Calculated properties

We ran PBEsol on Lu3CP (Cmcm) and found that its formation energy is -0.86 eV per atom.

When LaHBrI (P-3m1) is calculated with r²SCAN+D3(BJ), the formation energy is -1.85 eV per atom.

We ran rVV10 on SnTiSSe3 (Pm) and found that its formation energy is -0.71 eV per atom.

We ran r2SCAN on YHf4Ni5 (P4/mmm) and found that its formation energy is -0.41 eV per atom.

We ran MACE-MPA-0 (machine-learned potential) on VAu6Ni (P4/mmm) and found that its formation energy is 0.10 eV per atom.

We ran HSE06 on La2CrRu3P4 (P-4m2) (remark: doubtful: it includes the strain energy of another functional's geometry) and found that its formation energy is -1.05 eV per atom.

When TaPt2Pd (Pmmn) is calculated with PBEsol, the formation energy is -0.71 eV per atom.

We ran LDA on La2Ni4ZnGa3 (P-4m2) (remark: doubtful: it includes the strain energy of another functional's geometry) and found that its formation energy is -0.50 eV per atom.